DFT results

## hexagonal ZIS (#186), -2% uniaxial strain along [1-100]
optB88-vdW results
E_strain: 1.909 meV/atom
uniaxial stress (tension positive): -1.355 GPa

## CsNbF6 (R-3)
PBE results
remark: doubtful
calculated electronic band gap: 5.46 eV

## B2 MgAg
rVV10 results
remark: doubtful
avg. Fermi velocity vF: 12.67 10⁵ m/s

## ordered Na0.5Li0.5NbO3 (#146), -2% uniaxial strain along [0001]
PET-OMAD-S+D3(BJ) (machine-learned potential) results
E_strain: 2.373 meV/atom
uniaxial stress (tension positive): -3.445 GPa